Relaxed structures from a DFT study of these cases:
- a Ga dangling bond (backed by two As and one O) with added SH near the interface of Al2O3 on cation-terminated In0.5Ga0.5As(001)
- a Ga dangling bond (backed by two As and one O) near the interface of Al2O3 on cation-terminated In0.5Ga0.5As(001)

They can include metastable forms and reference structures, such as a clean host or a free molecule. Learned potentials proposed many of the starting structures, and made any amorphous part.

A periodic cell (Al58As48Ga28H2In28O98S), relaxed in r2SCAN:
263
Lattice="11.849 0 0 0 11.7451 0 0.4268 0.5867 31.418" pbc="T T T"
In 6.547 5.619 0.025
In 0.469 0.11 0.058
Ga 9.113 3.13 0.104
O 7.892 10.594 0.128
Ga 2.671 3.311 0.24
In 11.45 6.597 0.274
In 6.148 0.06 0.453
Ga 8.99 9.273 0.846
Ga 2.922 9.172 0.863
As 4.394 4.743 1.51
As 7.66 1.812 1.656
As 10.27 4.711 1.663
As 7.546 7.469 1.741
As 1.689 1.668 1.821
As 1.562 7.468 1.83
As 10.559 10.781 1.882
As 4.437 10.634 2.006
In 0.061 3.217 3.121
In 5.932 3.27 3.071
Ga 9.032 0.367 3.221
Ga 3.121 6.083 3.186
Ga 8.895 6.078 3.24
In 6.011 8.963 3.28
In 0.092 9.116 3.311
Ga 3.016 0.352 3.389
As 1.704 4.637 4.625
As 7.647 10.543 4.616
As 4.471 1.802 4.71
As 10.317 1.842 4.712
As 7.528 4.634 4.682
As 4.346 7.594 4.728
As 10.305 7.577 4.667
As 1.695 10.551 4.784
In 6.045 0.248 6.121
In 0.108 6.13 6.1
Ga 8.967 9.08 6.124
In 11.897 0.31 6.158
Ga 3.048 3.219 6.15
Ga 8.926 3.236 6.173
In 5.987 6.137 6.166
Ga 3.033 9.085 6.219
As 7.593 1.737 7.63
As 1.677 1.759 7.618
As 4.389 4.674 7.633
As 10.331 4.697 7.595
As 1.65 7.605 7.63
As 7.592 7.634 7.606
As 4.424 10.565 7.622
As 10.31 10.551 7.606
Ga 3.038 0.28 9.074
Ga 8.959 0.272 9.084
In 5.99 3.206 9.099
In 11.9 3.21 9.078
Ga 3.023 6.14 9.073
Ga 8.985 6.175 9.055
In 5.989 9.082 9.096
In 11.887 9.076 9.087
As 1.633 4.709 10.532
As 7.629 4.701 10.512
As 4.391 7.581 10.539
As 1.646 10.558 10.523
As 7.592 10.553 10.545
As 4.388 1.739 10.563
As 10.328 1.729 10.56
As 10.317 7.605 10.587
Ga 2.981 9.041 11.947
In 6.029 0.295 12.024
In 11.917 0.256 12.047
Ga 2.987 3.235 11.961
Ga 8.978 3.246 11.996
In 6.058 6.165 12.002
Ga 8.927 9.084 12.022
In 11.932 6.148 12.078
As 4.361 10.501 13.345
As 4.418 4.671 13.381
As 1.621 1.823 13.473
As 7.621 1.813 13.468
As 10.318 4.681 13.539
As 7.589 7.634 13.536
As 1.641 7.67 13.544
As 10.284 10.53 13.49
Ga 3.013 11.984 14.735
Ga 3.141 6.179 14.839
Ga 8.975 0.33 14.92
In 5.884 3.161 14.919
In 5.947 9.162 14.918
Ga 9.001 6.188 15.031
In 11.816 3.167 15.076
In 11.704 8.968 15.056
As 1.977 4.489 16.229
As 1.536 10.677 16.192
As 4.547 1.351 16.291
As 7.465 10.766 16.32
As 7.558 4.546 16.362
As 4.465 7.587 16.429
As 10.353 1.592 16.599
As 10.381 7.416 16.696
Ga 2.829 9.095 17.473
Ga 8.777 9.095 17.479
Ga 3.158 2.749 17.605
In 6.471 6.424 17.763
Ga 8.736 2.904 17.934
In 0.48 0.433 18.083
O 1.521 7.895 18.17
In 6.109 0.344 18.304
H 10.02 5.242 18.277
In 1.55 5.854 18.28
O 7.368 8.167 18.366
O 1.655 2.129 18.593
O 7.86 1.537 18.93
O 4.346 3.333 18.936
O 2.729 10.007 19.107
O 8.728 10.165 19.137
S 9.432 4.586 19.303
O 3.351 6.005 19.541
O 4.338 0.695 19.596
Al 1.175 8.663 19.708
Al 7.209 9.293 19.736
O 5.7 10.229 19.656
O 0.859 4.65 19.831
Al 4.624 4.82 19.789
O 6.036 5.886 19.768
O 11.394 9.312 19.816
O 11.684 11.743 19.994
Al 1.216 2.947 20.1
Al 10.177 10.664 20.127
Al 3.993 10.765 20.118
Al 4.418 2.231 20.59
O 12.062 7.149 20.633
Al 8.047 1.474 20.757
O 11.523 2.508 20.809
O 6.31 2.207 20.901
O 2.42 8.355 20.963
O 9.608 0.517 21.115
O 2.662 2.918 21.112
Al 3.184 6.833 21.074
O 7.241 8.223 21.187
Al 0.539 5.59 21.275
O 4.8 4.038 21.374
Al 6.272 6.713 21.351
Al 11.008 8.419 21.407
O 8.6 3.077 21.539
O 9.6 9.643 21.497
Al 11.452 0.861 21.648
O 3.239 10.653 21.814
Al 10.351 3.331 21.899
Al 6.768 3.678 21.922
O 7.374 11.91 21.907
O 2.219 5.67 22.036
O 4.642 6.919 22.01
O 4.352 1.217 22.185
O 11.033 4.957 22.226
O 6.996 5.432 22.343
O 1.285 0.931 22.397
Al 3.129 4.068 22.463
O 9.917 7.426 22.469
Al 8.498 8.587 22.515
O 0.399 9.148 22.508
Al 2.223 9.285 22.474
Al 6.028 1.074 22.619
Al 9.019 11.467 22.798
Al 2.917 12.131 22.825
O 10.895 11.481 23.072
O 11.047 2.349 23.228
O 6.552 2.689 23.369
Al 10.325 6.056 23.485
O 1.645 3.757 23.611
O 2.927 8.105 23.64
O 4.215 4.739 23.717
O 8.554 9.974 23.711
Al 1.074 2.075 23.79
Al 3.837 6.548 23.837
O 7.626 7.685 23.833
Al 11.872 10.277 23.844
O 8.861 1.161 23.937
Al 7.329 5.979 24.035
O 1.855 10.351 24.098
O 9.006 5.181 24.23
O 2.838 1.313 24.36
O 11.798 6.384 24.434
O 6.205 12.193 24.378
Al 7.366 1.767 24.609
Al 1.214 5.114 24.732
O 5.311 6.796 24.76
Al 10.346 1.662 24.868
Al 8.193 8.932 25.117
Al 2.446 8.983 25.108
O 12.123 1.439 25.221
O 6.856 4.782 25.244
O 11.061 9.558 25.232
Al 5.096 4.647 25.257
O 2.665 5.94 25.258
O 6.377 9.531 25.409
O 9.503 7.562 25.553
Al 8.586 4.131 25.703
Al 11.441 7.78 25.71
O 10.275 3.345 25.768
Al 3.73 1.464 25.887
Al 5.425 8.145 25.915
Al 6.104 11.215 25.855
O 4.678 3.019 25.976
O 7.866 2.515 26.072
O 1.282 8.313 26.219
O 3.762 8.75 26.235
O 1.065 4.302 26.309
O 9.779 12.233 26.26
O 4.6 11.797 26.541
O 8.619 9.689 26.709
Al 10.311 10.501 26.699
Al 0.769 1.043 26.834
O 4.57 5.35 26.916
Al 2.654 5.098 27.025
O 11.175 6.565 27.048
O 2.423 1.487 27.121
Al 11.446 3.656 27.084
Al 9.411 6.643 27.056
O 6.607 7.458 27.094
O 12.127 11.168 27.061
O 6.974 12.043 27.203
O 8.771 5.026 27.253
Al 8.493 1.26 27.358
Al 2.629 8.089 27.608
Al 4.893 3.652 27.745
O 11.577 2.061 27.863
O 1.949 6.443 27.986
Al 7.657 8.82 28.047
Al 5.634 6.319 28.14
O 3.136 3.801 28.21
O 10.847 9.441 28.21
Al 12.137 6.197 28.449
O 4.195 7.547 28.418
Al 5.44 12.095 28.355
O 4.941 2.081 28.478
O 8.854 2.647 28.538
O 6.311 4.598 28.476
O 8.894 7.448 28.472
O 6.083 9.696 28.45
Al 12.233 10.412 28.622
Al 8.057 4.203 28.719
O 11.77 4.486 28.682
O 1.98 9.516 28.694
Al 3.106 1.945 28.76
O 9.257 12.028 28.807
O 3.733 11.891 29.145
Al 10.564 1.416 29.218
Al 5.216 8.554 29.442
Al 10.02 8.464 29.464
O 8.461 9.486 29.53
O 11.46 7.175 29.68
O 11.761 11.77 29.716
O 6.212 7.103 29.754
Al 3.043 10.466 29.767
Al 8.095 11.146 29.786
O 6.54 12.017 29.829
O 1.741 2.126 29.915
Al 0.655 3.529 30.018
O 8.353 4.738 30.433
O 10.91 2.671 30.569
O 4.196 9.373 30.591
H 4.141 3.25 30.691
O 1.502 4.652 31.061
O 10.48 8.804 31.184
O 2.149 10.776 31.248

A periodic cell (Al58As48Ga28H2In28O98S), relaxed in HSE06:
263
Lattice="11.849 0 0 0 11.7451 0 0.4268 0.5867 31.418" pbc="T T T"
In 6.518 5.628 0.029
In 0.489 0.107 0.061
Ga 9.096 3.131 0.085
O 7.868 10.579 0.117
Ga 2.665 3.305 0.235
In 11.424 6.605 0.273
In 6.146 0.051 0.454
Ga 2.925 9.171 0.842
Ga 8.969 9.267 0.834
As 4.394 4.733 1.523
As 7.65 1.809 1.656
As 10.263 4.708 1.659
As 1.68 1.672 1.828
As 1.547 7.478 1.823
As 7.531 7.464 1.752
As 10.552 10.774 1.871
As 4.438 10.629 2.008
In 0.051 3.222 3.123
In 5.933 3.265 3.08
Ga 9.028 0.367 3.217
Ga 3.107 6.089 3.183
Ga 8.892 6.076 3.244
In 6.006 8.964 3.289
In 0.085 9.121 3.312
Ga 3.014 0.351 3.392
As 1.686 4.646 4.632
As 7.636 10.549 4.625
As 4.467 1.806 4.718
As 10.314 1.844 4.713
As 7.519 4.636 4.692
As 4.339 7.597 4.731
As 10.304 7.582 4.674
As 1.682 10.555 4.789
In 6.038 0.254 6.131
In 0.096 6.136 6.115
Ga 8.96 9.085 6.131
In 11.89 0.318 6.162
Ga 3.038 3.228 6.156
Ga 8.921 3.236 6.182
In 5.976 6.142 6.169
Ga 3.026 9.088 6.225
As 7.582 1.742 7.643
As 1.662 1.769 7.626
As 4.383 4.687 7.644
As 10.319 4.704 7.613
As 1.641 7.612 7.644
As 7.574 7.641 7.613
As 4.418 10.571 7.633
As 10.307 10.561 7.614
Ga 3.028 0.291 9.082
Ga 8.954 0.276 9.097
In 5.986 3.223 9.105
In 11.897 3.226 9.091
Ga 3.016 6.15 9.095
Ga 8.956 6.178 9.072
In 5.983 9.091 9.108
In 11.886 9.093 9.093
As 1.631 10.576 10.542
As 10.32 1.746 10.57
As 4.383 1.759 10.563
As 1.619 4.722 10.557
As 7.589 4.722 10.552
As 4.393 7.597 10.565
As 10.311 7.616 10.579
As 7.58 10.559 10.566
In 6.019 0.322 12.023
Ga 2.986 3.243 11.98
Ga 8.964 3.258 12.007
Ga 2.976 9.062 11.966
Ga 8.925 9.073 12.027
In 11.909 0.286 12.062
In 6.01 6.17 12.069
In 11.904 6.17 12.085
As 4.362 10.538 13.356
As 1.623 1.836 13.487
As 7.596 1.837 13.483
As 4.352 4.688 13.459
As 1.627 7.676 13.547
As 10.273 10.541 13.486
As 10.33 4.671 13.552
As 7.607 7.623 13.572
Ga 3.037 0.289 14.768
Ga 8.96 0.338 14.907
In 5.885 3.201 14.947
Ga 2.996 6.132 14.938
In 5.955 9.184 14.891
In 11.767 9.052 15.03
In 11.926 3.266 15.101
Ga 8.984 6.113 15.057
As 1.563 10.719 16.227
As 4.482 1.493 16.337
As 4.455 7.599 16.345
As 7.433 10.795 16.322
As 10.374 1.634 16.507
As 7.514 4.593 16.453
As 1.729 4.739 16.527
As 10.366 7.5 16.634
Ga 2.827 9.025 17.41
Ga 8.74 9.13 17.491
Ga 3.073 2.943 17.646
In 6.322 6.495 17.797
Ga 8.76 2.887 17.863
In 0.426 0.518 18.044
O 1.49 7.94 18.167
In 6.086 0.419 18.287
In 0.328 6.149 18.337
O 7.369 8.167 18.384
O 1.648 2.129 18.608
O 7.874 1.574 18.915
O 4.359 3.322 18.962
S 9.875 4.52 19.092
H 8.833 5.363 19.115
O 2.816 9.979 19.089
O 8.77 10.155 19.128
O 3.524 6.052 19.512
O 4.359 0.686 19.594
Al 1.364 8.921 19.605
O 5.745 10.245 19.675
O 0.929 4.646 19.818
Al 4.665 4.816 19.806
O 6.172 5.796 19.791
Al 7.238 9.298 19.761
O 11.528 9.323 19.858
O 11.679 11.755 19.948
Al 1.242 2.96 20.108
Al 10.225 10.631 20.135
Al 4.053 10.766 20.131
O 11.83 6.949 20.49
Al 4.425 2.223 20.594
Al 8.062 1.476 20.751
O 11.533 2.502 20.798
O 6.32 2.182 20.901
Al 3.194 6.81 20.994
O 2.313 8.289 20.957
O 9.618 0.489 21.105
O 2.682 2.901 21.133
O 7.249 8.2 21.188
Al 0.56 5.522 21.277
O 4.83 4.011 21.391
Al 6.272 6.695 21.361
Al 11.043 8.335 21.352
O 9.63 9.538 21.423
O 8.607 3.072 21.531
Al 11.463 0.851 21.632
O 3.217 10.607 21.784
Al 10.354 3.305 21.901
Al 6.76 3.666 21.921
O 7.401 11.912 21.913
O 2.228 5.674 22.017
O 4.636 6.936 21.995
O 4.368 1.151 22.172
O 11.059 4.906 22.259
O 1.294 0.916 22.381
O 7.001 5.42 22.356
Al 3.142 4.076 22.455
O 9.933 7.379 22.47
Al 8.535 8.546 22.497
O 0.385 9.032 22.53
Al 2.201 9.236 22.463
Al 6.044 1.061 22.615
Al 9.032 11.477 22.797
Al 2.916 12.093 22.815
O 10.912 11.426 23.01
O 11.056 2.309 23.215
O 6.567 2.669 23.361
Al 10.346 6.025 23.49
O 1.658 3.748 23.605
O 2.937 8.099 23.631
O 4.222 4.754 23.702
O 8.59 9.952 23.666
Al 1.089 2.06 23.774
Al 3.852 6.556 23.793
O 7.636 7.678 23.83
Al 11.856 10.217 23.809
O 8.895 1.145 23.946
Al 7.359 5.97 24.033
O 1.839 10.326 24.056
O 9.017 5.171 24.241
O 2.846 1.289 24.347
O 11.807 6.367 24.445
O 6.237 12.183 24.379
Al 7.392 1.757 24.595
Al 1.231 5.105 24.727
O 5.3 6.796 24.763
Al 10.357 1.681 24.888
Al 8.21 8.934 25.095
Al 2.447 8.976 25.088
O 12.133 1.459 25.218
O 6.855 4.793 25.244
O 11.068 9.556 25.233
Al 5.088 4.7 25.255
O 2.678 5.931 25.251
O 6.391 9.539 25.404
O 9.512 7.565 25.549
Al 8.585 4.137 25.715
Al 11.446 7.773 25.703
O 10.283 3.356 25.777
Al 3.737 1.487 25.875
Al 5.43 8.155 25.905
Al 6.124 11.224 25.865
O 4.66 3.058 25.967
O 7.883 2.514 26.05
O 1.289 8.315 26.205
O 3.766 8.77 26.215
O 9.794 0.503 26.278
O 1.069 4.312 26.308
O 4.625 11.835 26.537
O 8.633 9.701 26.683
Al 10.326 10.509 26.688
Al 0.777 1.058 26.827
O 4.566 5.376 26.922
Al 2.655 5.114 27.016
O 2.431 1.5 27.11
Al 11.457 3.669 27.088
O 11.176 6.579 27.053
Al 9.413 6.657 27.053
O 6.606 7.475 27.093
O 12.136 11.185 27.053
O 6.99 12.056 27.215
O 8.764 5.047 27.254
Al 8.502 1.287 27.368
Al 2.637 8.105 27.59
Al 4.884 3.68 27.733
O 11.589 2.073 27.866
O 1.955 6.462 27.979
Al 7.669 8.842 28.026
Al 5.63 6.341 28.137
O 3.131 3.82 28.205
O 10.861 9.461 28.204
Al 5.447 12.138 28.349
Al 12.146 6.212 28.446
O 4.199 7.576 28.402
O 6.104 9.708 28.449
O 4.94 2.114 28.472
O 8.808 2.679 28.524
O 6.296 4.625 28.475
O 8.898 7.47 28.463
Al 0.401 10.423 28.605
Al 3.108 1.968 28.747
Al 8.035 4.229 28.718
O 11.78 4.501 28.681
O 1.996 9.538 28.676
O 9.263 12.071 28.832
O 3.745 11.914 29.13
Al 10.609 1.399 29.225
Al 10.025 8.482 29.449
Al 5.225 8.571 29.426
O 8.481 9.516 29.499
O 11.476 7.194 29.678
Al 3.06 10.486 29.747
O 11.788 11.771 29.715
O 6.195 7.111 29.761
Al 8.085 11.166 29.77
O 6.536 12.044 29.831
O 1.744 2.133 29.91
Al 0.656 3.533 30.013
O 8.327 4.751 30.441
O 10.904 2.68 30.556
O 4.204 9.389 30.575
H 4.145 3.248 30.691
O 1.498 4.642 31.066
O 10.454 8.79 31.181
O 2.169 10.79 31.23

A periodic cell (Al58As48Ga28H2In28O98S), relaxed in HSE06:
263
Lattice="11.849 0 0 0 11.7451 0 0.4268 0.5867 31.418" pbc="T T T"
In 6.509 5.63 0.028
In 0.482 0.105 0.068
Ga 9.085 3.133 0.085
O 7.866 10.585 0.127
Ga 2.662 3.305 0.235
In 11.421 6.602 0.278
In 6.14 0.049 0.466
Ga 2.912 9.162 0.84
Ga 8.965 9.266 0.838
As 4.394 4.726 1.518
As 7.649 1.805 1.655
As 10.26 4.701 1.655
As 7.529 7.457 1.746
As 1.683 1.665 1.824
As 1.546 7.465 1.823
As 10.552 10.768 1.872
As 4.431 10.613 2.005
In 0.048 3.209 3.118
In 5.932 3.258 3.077
Ga 9.028 0.359 3.215
Ga 3.11 6.076 3.18
Ga 8.89 6.066 3.238
In 6.003 8.95 3.286
In 0.083 9.11 3.309
Ga 3.013 0.337 3.388
As 1.693 4.625 4.618
As 7.64 10.531 4.612
As 4.472 1.788 4.708
As 10.319 1.827 4.709
As 7.523 4.622 4.684
As 4.344 7.577 4.729
As 10.306 7.565 4.664
As 1.685 10.538 4.783
In 6.043 0.234 6.118
Ga 3.042 3.205 6.146
In 0.104 6.116 6.096
Ga 8.963 9.066 6.121
In 11.893 0.296 6.157
Ga 8.924 3.22 6.174
In 5.983 6.121 6.167
Ga 3.028 9.067 6.217
As 1.672 1.741 7.615
As 7.588 1.718 7.628
As 4.391 4.655 7.631
As 10.337 4.681 7.591
As 1.643 7.585 7.63
As 7.587 7.618 7.603
As 4.428 10.545 7.615
As 10.312 10.535 7.605
Ga 3.038 0.257 9.068
Ga 8.957 0.253 9.085
In 5.987 3.185 9.096
In 11.901 3.193 9.076
Ga 3.022 6.119 9.074
Ga 8.985 6.156 9.05
In 5.989 9.066 9.093
In 11.885 9.059 9.084
As 1.633 4.681 10.536
As 7.628 4.678 10.503
As 4.398 7.563 10.536
As 1.646 10.535 10.52
As 7.585 10.534 10.548
As 4.394 1.711 10.558
As 10.336 1.709 10.556
As 10.322 7.585 10.582
Ga 2.983 9.019 11.949
In 11.924 0.236 12.04
In 6.026 0.272 12.031
Ga 2.99 3.196 11.962
Ga 8.978 3.221 11.991
In 6.063 6.144 11.989
Ga 8.928 9.061 12.019
In 11.935 6.128 12.071
As 4.439 4.633 13.361
As 4.359 10.482 13.355
As 1.625 1.782 13.486
As 7.62 1.791 13.469
As 10.322 4.662 13.527
As 1.642 7.642 13.542
As 7.582 7.612 13.53
As 10.297 10.508 13.48
Ga 3.16 6.138 14.809
Ga 3.005 11.938 14.779
Ga 8.978 0.297 14.911
In 5.892 3.14 14.925
In 5.94 9.135 14.916
Ga 8.999 6.164 15.017
In 11.715 8.957 15.049
In 11.81 3.142 15.057
As 2.011 4.419 16.19
As 1.542 10.612 16.246
As 4.581 1.317 16.298
As 7.465 10.737 16.312
As 7.561 4.535 16.368
As 4.465 7.533 16.408
As 10.359 1.576 16.588
As 10.387 7.392 16.669
Ga 2.878 9.041 17.534
Ga 8.788 9.068 17.461
Ga 3.19 2.7 17.625
In 6.478 6.425 17.762
Ga 8.749 2.895 17.93
In 0.473 0.427 18.074
In 1.646 5.785 18.235
O 1.516 7.84 18.219
H 10.04 5.234 18.268
In 6.164 12.078 18.306
O 7.387 8.155 18.382
O 1.666 2.108 18.6
O 7.869 1.547 18.945
O 4.344 3.352 18.947
O 3.111 10.014 19.014
O 8.778 10.147 19.106
S 9.456 4.574 19.29
O 3.365 6.013 19.543
O 4.425 0.739 19.609
Al 7.286 9.291 19.75
O 5.873 10.335 19.726
O 0.881 4.651 19.82
Al 4.632 4.828 19.805
O 6.045 5.883 19.766
Al 0.953 8.39 19.758
O 11.319 9.261 19.863
O 11.683 11.709 19.983
Al 1.235 2.941 20.099
Al 10.167 10.664 20.138
Al 4.141 10.805 20.136
Al 4.449 2.253 20.606
O 11.931 7.092 20.695
Al 8.055 1.49 20.771
O 11.544 2.501 20.814
O 6.332 2.244 20.926
O 2.321 8.351 20.901
O 9.616 0.524 21.107
O 2.671 2.92 21.12
Al 3.168 6.862 21.062
O 7.238 8.215 21.2
Al 0.526 5.543 21.285
Al 6.263 6.713 21.344
O 4.796 4.051 21.386
Al 10.927 8.43 21.478
O 9.536 9.665 21.517
Al 11.466 0.844 21.631
O 8.617 3.088 21.551
O 3.268 10.648 21.796
Al 10.363 3.313 21.907
Al 6.8 3.692 21.945
O 7.394 11.95 21.938
O 2.206 5.681 22.016
O 4.629 6.944 21.984
O 4.37 1.216 22.193
O 11.016 4.944 22.245
O 1.294 0.927 22.39
O 6.987 5.45 22.357
Al 2.197 9.302 22.417
Al 3.128 4.085 22.455
O 9.86 7.436 22.514
O 0.369 9.134 22.519
Al 6.042 1.1 22.639
Al 8.445 8.602 22.552
Al 9.027 11.472 22.8
Al 2.928 12.125 22.816
O 10.903 11.473 23.045
O 11.06 2.349 23.237
O 6.574 2.706 23.387
Al 10.305 6.054 23.497
O 1.643 3.767 23.603
O 2.904 8.109 23.581
O 4.202 4.765 23.712
O 8.541 9.991 23.731
Al 1.077 2.076 23.78
Al 3.824 6.565 23.827
Al 11.872 10.284 23.843
O 8.891 1.163 23.949
O 7.592 7.71 23.873
Al 7.305 6.002 24.054
O 1.853 10.355 24.057
O 8.981 5.204 24.25
O 6.222 0.468 24.395
O 2.838 1.31 24.355
O 11.78 6.388 24.434
Al 7.397 1.77 24.609
Al 1.206 5.125 24.723
O 5.293 6.82 24.753
Al 10.35 1.694 24.89
Al 2.436 8.978 25.057
Al 8.188 8.955 25.14
O 12.126 1.463 25.224
O 2.65 5.962 25.241
O 11.06 9.583 25.236
Al 5.076 4.669 25.255
O 6.833 4.803 25.255
O 6.375 9.563 25.434
O 9.501 7.59 25.563
Al 8.572 4.155 25.718
Al 11.429 7.797 25.706
O 10.274 3.377 25.778
Al 3.723 1.485 25.887
Al 5.422 8.169 25.91
Al 6.112 11.246 25.878
O 4.651 3.049 25.976
O 7.876 2.533 26.063
O 1.279 8.33 26.185
O 3.75 8.77 26.187
O 9.782 0.519 26.285
O 1.059 4.327 26.304
O 4.611 11.84 26.553
O 8.625 9.718 26.717
Al 10.314 10.527 26.701
Al 0.765 1.069 26.836
O 4.549 5.377 26.906
Al 2.642 5.124 27.017
O 2.419 1.506 27.121
Al 11.447 3.682 27.09
O 11.169 6.592 27.051
Al 9.405 6.67 27.061
O 6.607 7.48 27.087
O 12.122 11.197 27.059
O 6.978 12.076 27.225
O 8.753 5.061 27.258
Al 8.494 1.302 27.379
Al 2.627 8.119 27.571
Al 4.869 3.685 27.74
O 11.577 2.086 27.868
O 1.946 6.478 27.97
Al 7.664 8.848 28.05
Al 5.623 6.346 28.124
O 3.118 3.83 28.204
O 10.857 9.465 28.208
Al 12.139 6.223 28.445
O 4.196 7.587 28.373
Al 5.44 12.151 28.364
O 4.927 2.124 28.485
O 8.797 2.691 28.532
O 6.283 4.632 28.465
O 8.892 7.476 28.476
O 6.102 9.708 28.464
Al 0.396 10.43 28.608
Al 8.023 4.238 28.72
O 11.777 4.512 28.68
O 1.992 9.547 28.663
Al 3.097 1.974 28.759
O 9.258 12.08 28.838
O 3.738 11.921 29.143
Al 10.606 1.405 29.231
Al 5.212 8.568 29.424
Al 10.025 8.489 29.459
O 8.481 9.523 29.517
O 11.473 7.2 29.68
Al 3.051 10.488 29.747
O 11.784 11.777 29.716
O 6.177 7.106 29.755
Al 8.083 11.174 29.782
O 6.532 12.049 29.84
O 1.73 2.138 29.911
Al 0.647 3.541 30.016
O 8.314 4.756 30.441
O 10.897 2.687 30.555
O 4.186 9.38 30.569
H 4.132 3.247 30.679
O 1.496 4.647 31.066
O 10.457 8.793 31.187
O 2.155 10.783 31.227
